Calculated properties

formula & symmetry & functional & result \\
\hline
hexagonal LaBr3 & - & DFT (LDA) & depth of absorption at 30.4 nm by TDDFT 63.0 nm; depth of absorption at 58.4 nm by TDDFT 12.1 nm; reflectance at 30.4 nm by TDDFT 0.60 %; reflectance at 58.4 nm by TDDFT 4.2 %; depth of absorption at 30.4 nm over that at 58.4 nm 5.2 \\
MgHSCl & Pmn2_1 & DFT (LDA) & depth of absorption at 30.4 nm by TDDFT 367.1 nm; depth of absorption at 58.4 nm by TDDFT 17.0 nm; reflectance at 30.4 nm by TDDFT 0.20 %; reflectance at 58.4 nm by TDDFT 8.2 %; depth of absorption at 30.4 nm over that at 58.4 nm 21.5 \\
Cs2LiVCl6 & Fm-3m & DFT (LDA) & depth of absorption at 30.4 nm by TDDFT 122.5 nm; depth of absorption at 58.4 nm by TDDFT 8.9 nm; reflectance at 30.4 nm by TDDFT 0.35 %; reflectance at 58.4 nm by TDDFT 15.0 %; depth of absorption at 30.4 nm over that at 58.4 nm 13.8 \\
Re3AlSi3B2 & Amm2 & DFT (LDA) & depth of absorption at 30.4 nm by TDDFT 64.3 nm; depth of absorption at 58.4 nm by TDDFT 8.9 nm; reflectance at 30.4 nm by TDDFT 0.44 %; reflectance at 58.4 nm by TDDFT 40.0 % \\
Cs2MgMnCl6 & Fm-3m & DFT (LDA) & depth of absorption at 30.4 nm by TDDFT 147.2 nm; depth of absorption at 58.4 nm by TDDFT 9.5 nm; reflectance at 30.4 nm by TDDFT 0.38 %; reflectance at 58.4 nm by TDDFT 15.2 %; depth of absorption at 30.4 nm over that at 58.4 nm 15.5 \\
B2 RuAl & Pm-3m & DFT (r2SCAN) & depth of absorption at 30.4 nm by TDDFT 33.7 nm; depth of absorption at 58.4 nm by TDDFT 7.8 nm; reflectance at 30.4 nm by TDDFT 0.57 %; reflectance at 58.4 nm by TDDFT 21.8 % \\
KPCl6 & R-3 & DFT (LDA) & depth of absorption at 30.4 nm by TDDFT 126.4 nm; depth of absorption at 58.4 nm by TDDFT 9.7 nm; reflectance at 30.4 nm by TDDFT 0.53 %; reflectance at 58.4 nm by TDDFT 9.1 %; depth of absorption at 30.4 nm over that at 58.4 nm 13.1 \\
RbAlS2 & I4/mcm & DFT (LDA) & depth of absorption at 30.4 nm by TDDFT 80.2 nm; depth of absorption at 58.4 nm by TDDFT 14.5 nm; reflectance at 30.4 nm by TDDFT 0.39 %; reflectance at 58.4 nm by TDDFT 6.2 %; depth of absorption at 30.4 nm over that at 58.4 nm 5.5 \\